Simulation summary

Calculations on polar orthorhombic HfO<sub>2</sub> (space group Pca2_1) with 12.5% of the cations replaced by In and 12.5% by Ta (stress-free, one quasi-random Hf24In4Ta4O64 cell) with LDA yield a ⟨ε^S⟩, static relative permittivity of 22.0, a low-frequency dielectric constant along [100], the long axis, at constant strain of 20.0, a constant-strain static dielectric constant, b-axis component of 24.3 and a κ along the polar axis c (static, fixed strain) of 21.9.
With r2SCAN+rVV10, we obtain for tetragonal (P42/nmc) ZrO2 with Si on 12.5% of the cation sites, with the dopants filling adjacent cation planes in turn, normal to the polar phase's b axis (stress-free, Zr28Si4O64 cell) (remark: this method missed its lab check) a ⟨ε^S⟩, static relative permittivity of 28.6, a smallest principal static relative permittivity, strain-clamped of 23.7, a middle eigenvalue of the static dielectric tensor at fixed strain of 29.5 and a highest principal static relative permittivity at constant strain of 32.5.
Calculations on polar orthorhombic Hf<sub>0.5</sub>Zr<sub>0.5</sub>O<sub>2</sub> (space group Pca2_1) with 12.5% of the cations replaced by Sc and 12.5% by Ta (stress-free, one quasi-random Hf12Zr12Sc4Ta4O64 cell) with LDA yield a ⟨ε^S⟩, static relative permittivity of 23.4, a low-frequency dielectric constant along [100], the long axis, at constant strain of 20.9, a constant-strain static dielectric constant, b-axis component of 25.8 and a κ along the polar axis c (static, fixed strain) of 23.5.
Calculations on Pca2₁ ZrO<sub>2</sub> with 12.5% V on cation sites and 6.25% N on anion sites (stress-free, one quasi-random Zr28V4O60N4 cell) with r2SCAN+rVV10 (remark: the polar phase is strongly distorted; a more distorted form of the stress-free polar phase is lower) yield a ⟨ε^S⟩, static relative permittivity of 29.6, a low-frequency dielectric constant along [100], the long axis, at constant strain of 21.5, a constant-strain static dielectric constant, b-axis component of 32.9 and a κ along the polar axis c (static, fixed strain) of 34.6.
With PBEsol, we obtain for a (100)-oriented TiO<sub>2</sub>/GeO<sub>2</sub> superlattice in the rutile structure (3 and 1 cation planes in turn, stress-free, space group P2/m, the ideal rutile cell's axes, single domain at 0 K and fixed strain) (remark: the same calculation in r2SCAN+rVV10 missed its lab check; undoped rutile TiO2 comes out much too soft) an orientationally averaged static dielectric constant of 178, an out-of-plane ε<sub>s</sub> of 56.3, a static ε<sub>r</sub> (E ∥ a) of 56.4, a static dielectric tensor component ε<sub>bb</sub> of 71.9 and a static dielectric constant along c of 407.
With LDA, we obtain for perovskite-type SrHfO<sub>3</sub> with 2 Ga on the Hf sublattice and 1 vacancy on the O sublattice per 8 formula units (lowest arrangement found, stress-free, space group Amm2, pseudocubic axes a ≤ b ≤ c, single domain at 0 K and fixed strain) (remark: the same calculation in r2SCAN+rVV10 missed its lab check; its symmetry isn't settled) an orientationally averaged static dielectric constant of 29.8, a static ε<sub>r</sub> (E ∥ a) of 30.4, a static dielectric tensor component ε<sub>bb</sub> of 30.4 and a static dielectric constant along c of 28.5.
Calculations on rutile TiO2 with 2 Hf for Ti in 8 formula units (one quasi-random cell, stress-free, space group P1, the ideal rutile cell's axes a ≤ b, single domain at 0 K and fixed strain) with LDA (remark: the same calculation in r2SCAN+rVV10 missed its lab check; the cell is polar, so this may be a frozen ferroelectric's response; undoped rutile TiO2 comes out much too soft) yield an orientationally averaged static dielectric constant of 157, a static ε<sub>r</sub> (E ∥ a) of 174, a static dielectric tensor component ε<sub>bb</sub> of 195 and a static dielectric constant along c of 103.
Calculations on rutile TiO<sub>2</sub> codoped with 1 La_Ti and 1 F_O per 16 f.u. (lowest arrangement found, stress-free, space group Cm, the ideal rutile cell's axes a ≤ b, single domain at 0 K and fixed strain) with PBEsol (remark: the same calculation in r2SCAN+rVV10 missed its lab check; the rutile cell is partly reconstructed; the rutile cell can't hold a distortion that may lower it; a very soft mode makes the permittivity uncertain along one axis; the cell is polar, so this may be a frozen ferroelectric's response; undoped rutile TiO2 comes out much too soft) yield an orientationally averaged static dielectric constant of 251, a static ε<sub>r</sub> (E ∥ a) of 251, a static dielectric tensor component ε<sub>bb</sub> of 254 and a static dielectric constant along c of 248.
Calculations on Y-doped rutile TiO<sub>2</sub> with 1 Y replacing Ti and 1 interstitial H per 16 formula units (lowest arrangement found, stress-free, space group P1, the ideal rutile cell's axes a ≤ b, single domain at 0 K and fixed strain) with LDA (remark: the same calculation in r2SCAN+rVV10 missed its lab check; the rutile cell can't hold a distortion that may lower it; the cell is polar, so this may be a frozen ferroelectric's response; undoped rutile TiO2 comes out much too soft) yield an orientationally averaged static dielectric constant of 186, a static ε<sub>r</sub> (E ∥ a) of 137, a static dielectric tensor component ε<sub>bb</sub> of 169 and a static dielectric constant along c of 253.
With LDA, we obtain for anatase TiO<sub>2</sub> co-doped with 1 Mg and 2 Ta on Ti sites per 8 formula units (lowest arrangement found, stress-free, space group Cm, the ideal anatase cell's axes a ≤ b, single domain at 0 K and fixed strain) (remark: the same calculation in r2SCAN+rVV10 missed its lab check) an orientationally averaged static dielectric constant of 45.3, a static ε<sub>r</sub> (E ∥ a) of 57.3, a static dielectric tensor component ε<sub>bb</sub> of 58.7 and a static dielectric constant along c of 20.0.
With r2SCAN+rVV10, we obtain for monoclinic (P21/c) Hf0.25Zr0.75O2 with uncompensated vacancies on 1.56% of the O sites (stress-free, one quasi-random Zr24Hf8O63 cell) (remark: not checked against measurements) a ⟨ε^S⟩, static relative permittivity of 19.2, an average high-frequency dielectric constant ε<sub>∞</sub> of 5.00, a smallest principal static relative permittivity, strain-clamped of 15.5, a middle eigenvalue of the static dielectric tensor at fixed strain of 20.1 and a highest principal static relative permittivity at constant strain of 21.9.
Calculations on Ga-Ta co-doped m-ZrO<sub>2</sub> (P21/c), 3.12 cat% Ga and 3.12 cat% Ta (stress-free, one quasi-random Zr30GaTaO64 cell) with r2SCAN+rVV10 yield a ⟨ε^S⟩, static relative permittivity of 20.1, a smallest principal static relative permittivity, strain-clamped of 16.4, a middle eigenvalue of the static dielectric tensor at fixed strain of 21.1 and a highest principal static relative permittivity at constant strain of 22.7.